First-principles data

MgLi5N4 (P4/m, no. 83) by DFT (r2SCAN) → mass per unit volume 2.20 g/cm^3, energy above the lowest-energy combination of other phases 250 meV atom⁻¹, cohesive energy per atom 3.14 eV per atom, N(EF) 0.21 per eV per atom
GaSiPN4 (I212121) by DFT (r2SCAN) → mass per unit volume 4.42 g/cm^3, energy above the lowest-energy combination of other phases 102 meV atom⁻¹, cohesive energy per atom 5.05 eV per atom
SnTiS4 (P2/m, no. 10) by rev-vdW-DF2 → mass per unit volume 3.87 g/cm^3, energy above the lowest-energy combination of other phases 77 meV atom⁻¹, N(EF) 0.18 per eV per atom
As4S6 (Fd-3m, no. 227) by r²SCAN+rVV10 → mass per unit volume 2.56 g/cm^3, cohesive energy per atom 3.14 eV per atom [experiment: As4S6 (monoclinic, P21/c): density 3.46 g/cm³ (298 K); As4S6 (phase not stated): cohesive energy 3.32 eV per atom (heats of formation)]